B3LYP-D4/C-PCM with 12 explicit outer waters predicts that [Sb(C4H3O6)(OH)(H2O)]- (solvent: water) (seesaw, singlet, ligand bound by 1 alcohol O and 1 carboxyl O, protonated at alcohol O; ligand, in any protonation state: L-tartrate) has a mean bond length from Sb to the ligand's alcohol O of 2.021 Å, a mean bond length from Sb to the ligand's carboxyl O of 2.206 Å, a mean bond length from Sb to hydroxide of 2.010 Å, a mean bond length from Sb to water of 2.388 Å, a number of hydrogen bonds donated to the outer waters of 1 and a number of hydrogen bonds accepted from the outer waters of 8.